Computed values

| Compound | Space group | System | Functional | Remark | Result |
|---|---|---|---|---|---|
| Y2Te3 | R-3m | - | r2SCAN+rVV10 shifted to the HSE06 gap | - | RI at 589 nm (polarization ⊥ c) 3.47; index of refraction along c at a wavelength of 589 nm 3.29 |
| monoclinic Ru2Si | Cm | Mössbauer signal from 99Ru nuclei | r²SCAN | - | mean IS (vs. metallic Ru) -0.27 mm/s |
| K3CeU3S8 | R-3m | - | HSE | - | calculated E_g^dir 0.26 eV |
| monoclinic Ba2H6NiO6 | P21/c | - | r2SCAN+U | - | average nickel spin moment with its induced spin polarisation included 2 Bohr magnetons |
| hexagonal AlB6Nb2 | P6/mmm | - | r²SCAN | - | average volume per atom 8.9 Å³/atom |
| monoclinic Au2Ba2Ge | C2/m | - | r²SCAN | - | enthalpy of formation -0.73 eV/atom |
| monoclinic B2Ir2Rh | P21/m | - | r²SCAN | - | 4d-projected local density of states at the Fermi level per eV per rhodium atom 1.07; 5d-projected local density of states at the Fermi level per eV per iridium atom 0.55; 2p-projected local density of states at the Fermi level per eV per boron atom 0.10 |
| tetragonal Ge3Pt4SiY2 | P-4m2 | - | r²SCAN | - | D(E_F) with spin-orbit interaction 0.46 per eV per atom |
| tetragonal Ir4Sn6Sr | I-42m | - | r²SCAN | - | mean Sr Bader volume 18.1 Å^3; mean Ir Bader volume 23.1 Å^3; mean Sn Bader volume 21.6 Å^3 |
| Cu2TeSe3 | Cc | - | HSE | - | calculated band gap E_g 1.10 eV |
| HgH | Fddd | - | r2SCAN+rVV10 | - | D(E_F) with spin-orbit interaction 0.08 per eV per atom |
| tetragonal Pt2Sc2Sr | I4/mmm | - | r²SCAN | metallic, and in good metals electrons carry most of the heat | B/G ratio 3.36; v_l 3.81 km/s; shear wave velocity 1.76 km/s; average elastic wave velocity v_m 1.98 km/s; Debye characteristic temperature 207 K; minimum lattice thermal conductivity κ_min 0.50 W/m·K |
| tetragonal Cu4InSn3Sr2 | P-4m2 | - | r²SCAN | - | shortest Cu–Sn bond length 2.60 Å; shortest Cu–In bond length 2.69 Å; shortest Sr–Sn bond length 3.43 Å |
| triclinic CeCl8Li2Pb | P-1 | - | r2SCAN+rVV10 | - | V_zz at the Li nucleus 0.086 ×10²¹ V/m²; asymmetry parameter η of the Li EFG tensor 0.42; magnitude of e²qQ/h at the Li site 0.083 MHz; highest zero-field quadrupole resonance frequency of the Li nuclei 0.043 MHz; V_zz at the Pb nucleus -19.6 ×10²¹ V/m²; asymmetry parameter η of the Pb EFG tensor 0.82 |
| monoclinic B4Br23Tb16 | C2/m | - | r2SCAN+rVV10 | - | resistivity–mean free path product along the worst axis 941 ×10⁻¹⁶ Ω m²; degree of spin polarization of the current -89 % |
| monoclinic Al3La3Zn | C2/m | - | r²SCAN | - | average volume per atom 26.7 Å³/atom |